Calculated properties

Task: estimate the r2SCAN result for a slab cut parallel to the (10-10) plane of Ca2Cu3 (about 11 Å thick, with Eu for the outermost Ca).
Answer: E_vac − EF 2.8 eV

Task: estimate the r2SCAN result for a (001) film of Nb8Pd (about 14 Å thick ({110} on the underlying cubic axes)).
Answer: E_vac − EF 4.6 eV

Q: What does HSE06 give for a slab cut parallel to the (100) plane of AlCu5Zn2 (about 7 Å thick ({110} on the underlying tetragonal axes), with Sn for the outermost Al)?
A: The E_vac − EF is 4.4 eV.

Q: What does r2SCAN give for a (0 1 0)-oriented B19′ PdTi surface (13.6 Å film)?
A: The E_vac − EF is 4.2 eV.

Q: What does r2SCAN give for a (0 1 0)-oriented AlLaO6Ru2 surface (Pmn21) (11.1 Å film)?
A: The E_vac − EF is 3.4 eV.

Task: estimate the HSE12s result for a (1 1 0)-oriented IrO4Ti surface (I41md) (4.6 Å film) (remark: doubtful: this k-mesh is coarse for a metal).
Answer: E_vac − EF 7.2 eV

Q: What does r2SCAN+SOC give for the (110) surface of LaY4Al5 (P4/mmm) (10.2 Å film)?
A: The E_vac − EF is 3.1 eV.

Task: estimate the r2SCAN+SOC result for a (11-20)-oriented Sc3Zr surface (P-6m2) (9.8 Å film).
Answer: E_vac − EF 3.1 eV

Q: What does MS1 give for the (110) surface of ScHfZn2 (P4/mmm) (9.2 Å film)?
A: The E_vac − EF is 3.8 eV.

Q: What does LDA give for a (0 1 0)-oriented Ga5Ge surface (Cmmm) (11.9 Å film)?
A: The E_vac − EF is 4.5 eV.

Task: estimate the WC result for a (0 0 1)-oriented RuV3 surface (Cmcm) (10.4 Å film).
Answer: E_vac − EF 4.3 eV

Task: estimate the r2SCAN result for a (1 1 0)-oriented Au5Cu4Mg surface (P4/mmm) (9.0 Å film).
Answer: E_vac − EF 4.7 eV

Task: estimate the PBEsol result for the (110) surface of Ba2SrMg (P4/mmm) (18.3 Å film) (remark: doubtful: the differences between the cells may be largely numerical noise or rounding).
Answer: E_vac − EF 2.6 eV

Q: What does HSE06 give for a (11-20)-oriented Ag2Al2Cu surface (R3m) (4.3 Å film)?
A: The E_vac − EF is 4.1 eV.

Task: estimate the HSE06 result for a (1 0 0)-oriented BaCuSbSn surface (Cmcm) (11.8 Å film).
Answer: E_vac − EF 3.3 eV

Q: What does HSE06 give for a (10-10)-oriented In3Mg3Pt2Rh surface (P-62m) (13.3 Å film)?
A: The E_vac − EF is 4.1 eV.

Q: What does PBEsol give for a slab cut parallel to the (0001) plane of AlFe2 (about 10 Å thick ({111} on the underlying cubic axes), with Cr for the outermost Fe)?
A: The E_vac − EF is 3.6 eV.

Task: estimate the HSE06 result for the (010) surface of Pt2Cu (Cmcm) (11.5 Å film).
Answer: E_vac − EF 5.3 eV

Q: What does r2SCAN give for a (0 0 1)-oriented As2Ni4Sc surface (P42/mnm) (5.6 Å film)?
A: The E_vac − EF is 4.4 eV.

Q: What does HSEsol give for a (10-11)-oriented hcp Ru surface (4.1 Å film)?
A: The E_vac − EF is 5.2 eV.
In experiments on Ru (hexagonal close packed, P63/mmc), the work function is 4.71 eV.

Q: What does PBEsol give for a (0 0 1)-oriented OZn2Zr3 surface (P4132) (5.4 Å film)?
A: The E_vac − EF is 3.5 eV.

Task: estimate the HISS result for a slab cut parallel to the (100) plane of Ir2Si2Sr (about 8 Å thick (on the ordered crystal's own axes), with Ru for the outermost Ir).
Answer: E_vac − EF 3.6 eV

Task: estimate the HSE06 result for a two-dimensional (2D) nanosheet of Mn3RhTe8.
Answer: E_vac − EF 4.8 eV

Task: estimate the PBEsol result for a (1 1 0)-oriented AgLa2Sc surface (P4mm) (10.0 Å film).
Answer: E_vac − EF 3.1 eV